First-principles data

Crystal & Symmetry & System & Functional & Remark & E_surf [J/m²] \\
\hline
TaRu₃ & P6₃/mmc, no. 194 & (10-10) slab & r2SCAN & - & 2.51 \\
Cu2CdGeTeS3 & Cm & (010) surface & r²SCAN+rVV10 & - & 0.62 \\
pyrochlore Nd₂Tc₂O₇ & - & (211) slab & r2SCAN & - & 1.73 \\
CeRhSi₃ & I4mm, no. 107 & (112) slab & r2SCAN & - & 1.36 \\
Ba₃Ge₂Se₇ & P2₁/c, no. 14 & (100) slab & r²SCAN+rVV10 & - & 0.43 \\
Zr₂RuAl₃ & P6₃/mmc, no. 194 & (10-10) slab & r2SCAN & - & 1.72 \\
Sc₂TaN₃ & Pnma, no. 62 & (101) slab & r2SCAN & - & 1.78 \\
KNbN₂ & Pbca, no. 61 & (101) slab & r2SCAN & - & 1.54 \\
C₆Te₂F₁₂ & P2₁/c, no. 14 & (11-2) slab & r²SCAN+rVV10 & - & 0.13 \\
YCu₂P₂ & P-3m1, no. 164 & (10-13) slab & r2SCAN & - & 0.89 \\
Sr₂₄Hf₆O₃₅S & P1, no. 1 & (11-1) slab & r2SCAN & - & 0.93 \\
NdNi₂Ge₂ & I4/mmm, no. 139 & (105) slab, no spin & r2SCAN & - & 1.31 \\
MgAl₂S₄ & Fd-3m, no. 227 & (310) slab & r2SCAN & - & 0.60 \\
PbMg₇Sc₁₆O₃₂ & P-43m, no. 215 & (210) slab & r2SCAN & perhaps lowered by a distortion & 1.55 \\
InSbO₃ & Pna2₁, no. 33 & (100) slab & r2SCAN & - & 0.69 \\
La₃LuSe₆ & Pnnm, no. 58 & (100) slab & r2SCAN & may be polar & 0.71 \\
GdInBr₆ & C2, no. 5 & (11-2) slab & r²SCAN+rVV10 & - & 0.22 \\
cadmium thiogallate (CdGa₂S₄) & - & (100) slab & r2SCAN & - & 0.58 \\
AgCd2AlTe4 & I-4 & (100) surface & r²SCAN+rVV10 & - & 0.56 \\
CsSrCl₃ & Pnma, no. 62 & (101) slab & r²SCAN+rVV10 & - & 0.30 \\
InAl31Sb16P16 & C2 & (101) surface & r2SCAN & - & 0.97 \\
orthorhombic SrZrO₃ & Pnma, no. 62 & (121) slab & r2SCAN & - & 1.32 \\
HfSeS & P3m1, no. 156 & (10-13) slab & r²SCAN+rVV10 & - & 0.54 \\
MgSnAsP & I2₁2₁2₁, no. 24 & (101) slab & r2SCAN & - & 0.79 \\